Computed values

Cs2F7Pa [C2/c, #15]
functional: HSE06
high-frequency dielectric constant ε∞: 2.40
real part of the refractive index: 1.55
double refraction: 0.007
reflectivity below the band gap: 0.046
electronic polarizability: 14.0 Å³ per formula unit

La2O7Ti2 [C2/m, #12]
functional: HSE06
high-frequency dielectric constant ε∞: 3.62
real part of the refractive index: 1.90
double refraction: 0.043
reflectivity below the band gap: 0.097
electronic polarizability: 20.2 Å³ per formula unit

Ba2BrP7 [P21/m, #11]
functional: r2SCAN and r2SCAN+rVV10
high-frequency dielectric constant ε∞: 6.23
ε_ionic: 4.92
real part of the refractive index: 2.50
double refraction: 0.070
reflectivity below the band gap: 0.183
electronic polarizability: 38.9 Å³ per formula unit

BiCoTi [F-43m, #216]
functional: HSE06
high-frequency dielectric constant ε∞: 18.7
real part of the refractive index: 4.33
double refraction: 0.000
reflectivity below the band gap: 0.390
electronic polarizability: 11.0 Å³ per formula unit

Ni2O14P4Si [C2/c, #15]
functional: r2SCAN+U and HSE06
high-frequency dielectric constant ε∞: 2.65
ε_ionic: 2.98
real part of the refractive index: 1.63
double refraction: 0.022
reflectivity below the band gap: 0.057
electronic polarizability: 20.9 Å³ per formula unit

GeNaO5Ta [C2/c, #15]
functional: HSE06
high-frequency dielectric constant ε∞: 3.48
real part of the refractive index: 1.87
double refraction: 0.128
reflectivity below the band gap: 0.091
electronic polarizability: 11.1 Å³ per formula unit

FeV(PO4)2F2 [P-1]
functional: HSE06
high-frequency dielectric constant ε∞: 4.06
real part of the refractive index: 2.02
double refraction: 0.403
reflectivity below the band gap: 0.113
electronic polarizability: 20.1 Å³ per formula unit

YBiMg2O6 [R3]
functional: r²SCAN
high-frequency dielectric constant ε∞: 4.19
ε_ionic: 8.40
real part of the refractive index: 2.05
double refraction: 0.053
reflectivity below the band gap: 0.118
electronic polarizability: 15.0 Å³ per formula unit

AlMoO6Sc2 [R3, #146]
functional: r2SCAN+U and HSE06
high-frequency dielectric constant ε∞: 4.38
ε_ionic: 9.84
real part of the refractive index: 2.09
double refraction: 0.060
reflectivity below the band gap: 0.125
electronic polarizability: 13.7 Å³ per formula unit

O9Te2V2 [Fdd2, #43]
functional: HSE06
high-frequency dielectric constant ε∞: 4.58
real part of the refractive index: 2.14
double refraction: 0.042
reflectivity below the band gap: 0.132
electronic polarizability: 22.5 Å³ per formula unit

La4O7Rh [C2/m, #12]
functional: PBEsol+U
high-frequency dielectric constant ε∞: 5.67
ε_ionic: 19.8
real part of the refractive index: 2.38
double refraction: 0.224
reflectivity below the band gap: 0.167
electronic polarizability: 26.4 Å³ per formula unit

CaAgF6 [P-1]
functional: HSE06
high-frequency dielectric constant ε∞: 3.99
real part of the refractive index: 2.00
double refraction: 0.878
reflectivity below the band gap: 0.111
electronic polarizability: 13.2 Å³ per formula unit

BBe2FO3 [R-3c, #167]
functional: HSE06
high-frequency dielectric constant ε∞: 2.18
real part of the refractive index: 1.48
double refraction: 0.114
reflectivity below the band gap: 0.037
electronic polarizability: 4.79 Å³ per formula unit

BaO3Si [P212121, #19]
functional: r²SCAN
high-frequency dielectric constant ε∞: 2.84
ε_ionic: 9.42
real part of the refractive index: 1.69
double refraction: 0.005
reflectivity below the band gap: 0.065
electronic polarizability: 7.30 Å³ per formula unit
lab value: refractive index = 1.67

F4La2S [R-3m, #166]
functional: HSE06
high-frequency dielectric constant ε∞: 3.65
real part of the refractive index: 1.91
double refraction: 0.065
reflectivity below the band gap: 0.098
electronic polarizability: 12.7 Å³ per formula unit

NiO6Pt2Zn [Cmmm, #65]
functional: r2SCAN+U
high-frequency dielectric constant ε∞: 8.15
ε_ionic: 4.25
real part of the refractive index: 2.86
double refraction: 0.143
reflectivity below the band gap: 0.232
electronic polarizability: 17.8 Å³ per formula unit

AsRhSe [P213, #198]
functional: HSE06
high-frequency dielectric constant ε∞: 16.6
real part of the refractive index: 4.07
double refraction: 0.000
reflectivity below the band gap: 0.367
electronic polarizability: 10.6 Å³ per formula unit

TlBS2 [R-3m]
functional: HSE06
high-frequency dielectric constant ε∞: 6.35
real part of the refractive index: 2.52
double refraction: 0.140
reflectivity below the band gap: 0.186
electronic polarizability: 13.1 Å³ per formula unit

As3Ga4Sb [P-43m, #215]
functional: r2SCAN and r2SCAN+rVV10
high-frequency dielectric constant ε∞: 13.0
ε_ionic: 1.81
real part of the refractive index: 3.60
double refraction: 0.000
reflectivity below the band gap: 0.320
electronic polarizability: 36.6 Å³ per formula unit

BaTiF5 [C2/c]
functional: HSE06
high-frequency dielectric constant ε∞: 2.07
real part of the refractive index: 1.44
double refraction: 0.016
reflectivity below the band gap: 0.032
electronic polarizability: 8.16 Å³ per formula unit

CaO4W [P2/c, #13]
functional: HSE06
high-frequency dielectric constant ε∞: 3.72
real part of the refractive index: 1.93
double refraction: 0.072
reflectivity below the band gap: 0.101
electronic polarizability: 8.66 Å³ per formula unit
lab value: CaO4W (scheelite, I41/a): electronic permittivity = 3.75 (along c), refractive index = 1.92 (at 589 nm, mean index), size of the birefringence = 0.017 (single crystal, natural gem mineral)

F6MgMo [R-3, #148]
functional: HSE06
high-frequency dielectric constant ε∞: 2.21
real part of the refractive index: 1.49
double refraction: 0.011
reflectivity below the band gap: 0.038
electronic polarizability: 7.27 Å³ per formula unit

LiAsF6·3H2O [P63mc, #186]
functional: HSE06
high-frequency dielectric constant ε∞: 1.97
real part of the refractive index: 1.40
double refraction: 0.026
reflectivity below the band gap: 0.028
electronic polarizability: 9.15 Å³ per formula unit

F6GaV [R-3, #148]
functional: HSE06
high-frequency dielectric constant ε∞: 2.30
real part of the refractive index: 1.52
double refraction: 0.009
reflectivity below the band gap: 0.042
electronic polarizability: 6.94 Å³ per formula unit

Br5Pb2Rb [I4/mcm, #140]
functional: r2SCAN and r2SCAN+rVV10
high-frequency dielectric constant ε∞: 4.54
ε_ionic: 24.8
real part of the refractive index: 2.13
double refraction: 0.257
reflectivity below the band gap: 0.130
electronic polarizability: 32.8 Å³ per formula unit

HfO6SnSr2 [P21/c, #14]
functional: r²SCAN
high-frequency dielectric constant ε∞: 3.93
ε_ionic: 16.3
real part of the refractive index: 1.98
double refraction: 0.009
reflectivity below the band gap: 0.109
electronic polarizability: 15.9 Å³ per formula unit

O7V3 [C2/c, #15]
functional: HSE06
high-frequency dielectric constant ε∞: 4.76
real part of the refractive index: 2.18
double refraction: 0.156
reflectivity below the band gap: 0.138
electronic polarizability: 16.2 Å³ per formula unit

Ba2Cu3F12 [P-1, #2]
functional: PBEsol+U
high-frequency dielectric constant ε∞: 3.70
ε_ionic: 6.46
real part of the refractive index: 1.92
double refraction: 0.092
reflectivity below the band gap: 0.100
electronic polarizability: 25.3 Å³ per formula unit

O6ThTi2 [C2/c, #15]
functional: HSE06
high-frequency dielectric constant ε∞: 4.81
real part of the refractive index: 2.19
double refraction: 0.191
reflectivity below the band gap: 0.140
electronic polarizability: 14.6 Å³ per formula unit

Ba2O18Te3V4 [C2/c, #15]
functional: HSE06
high-frequency dielectric constant ε∞: 3.79
real part of the refractive index: 1.95
double refraction: 0.138
reflectivity below the band gap: 0.103
electronic polarizability: 47.5 Å³ per formula unit

BaFLaSe2 [P4/nmm, #129]
functional: r2SCAN and r2SCAN+rVV10
high-frequency dielectric constant ε∞: 5.01
real part of the refractive index: 2.24
double refraction: 0.074
reflectivity below the band gap: 0.146
electronic polarizability: 19.2 Å³ per formula unit
highest polar LO phonon frequency: 344 cm⁻¹

F6NaSb [Fm-3m, #225]
functional: HSE06
high-frequency dielectric constant ε∞: 1.69
real part of the refractive index: 1.30
double refraction: 0.000
reflectivity below the band gap: 0.017
electronic polarizability: 6.38 Å³ per formula unit